RPBE run on Mg diffusion in bulk Rh (remark: the same calculation in r2SCAN missed its lab check) finished: Arrhenius activation energy for diffusion, including any point-defect formation term = 3.31 eV